First-principles data

optB86b-vdW predicts that Ga2GeSe2 in P3m1 has an average volume per atom of 25 Å3/atom.
r2SCAN, of the electrons alone gives RbSbTe<sub>2</sub> in R-3m, no. 166 a birefringence Δn of 1.362 and an index of refraction (n) of 3.391.
r2SCAN gives ZnP<sub>2</sub> in P4<sub>3</sub>2<sub>1</sub>2, no. 96 an average volume per atom of 17 Å3/atom.
r2SCAN predicts that ScBe<sub>4</sub>P<sub>4</sub> in P-3m1, no. 164 has a net magnetic moment μ of 0.0 μB per atom.
r2SCAN gives HfRu<sub>3</sub>B in Pm-3m, no. 221 a net magnetic moment μ of 0.0 μB per atom.
derived from perturbation theory for the dielectric response (r2SCAN) predicts that TlGaTe<sub>2</sub> in I4/mcm, no. 140 has a maximum principal refractive index n<sub>max</sub> of 3.53 and an average Born effective charge of Tl of 2.54 e.
r2SCAN gives Na<sub>5</sub>Ir<sub>2</sub>HF<sub>12</sub> in P1, no. 1 a calculated VBM–CBM gap of 2.9 eV.
r2SCAN+rVV10 gives Li<sub>2</sub>HgCl<sub>4</sub> in I-42m, no. 121 a formation energy of -1.5 eV per atom.
an optimally tuned hybrid (PBE-based) predicts that Hg2WO4 in C2/c has an optimally tuned α<sub>SR</sub> of 37.3 % and a spread Ω of the Wannier function used in the optimal tuning of 2.80 Å².
r2SCAN+rVV10 predicts that CsTlThCl<sub>6</sub> in F-43m, no. 216 has a formation energy of -2.2 eV per atom.
HSE06 gives hexagonal BN a calculated VBM–CBM gap of 5.5 eV. When it is measured, the band gap is 6.4 eV (hexagonal, approximate).
r2SCAN gives Ti<sub>3</sub>Ga in I4/mmm, no. 139 a net magnetic moment μ of 0.0 μB per atom.
r2SCAN gives Ni<sub>2</sub>PdGe in I4/mcm, no. 140 an average volume per atom of 12 Å3/atom.
HSE06 predicts that KP8 in P-1 has a calculated VBM–CBM gap of 2.6 eV.
r2SCAN predicts that β-LiAsSe<sub>2</sub> has a density of 4.38 g/cm³, an energy relative to the most stable decomposition products of -14 meV atom⁻¹ and an E<sub>coh</sub> of 3.01 eV per atom.
r2SCAN gives NbSb<sub>2</sub> in C2/m, no. 12 a visible light transmittance of a film 200 nm thick of 0.0 %.